Calculated properties

## clean Ru(0001), Se atom (bonded to 2 H, and to Ru of the surface) of intact adsorbed H2Se, surface concentration Γ = 0.99 nm⁻²
PBEsol ΔSCF on r2SCAN+rVV10 geometries results
remark: not checked against measurements; at best metastable, as a reacted form is lower
XPS chemical shift of Se 3d5/2 vs. Se bonded to 2 H in H2Se(g) (adsorbate-free surface work function added): -1.30 eV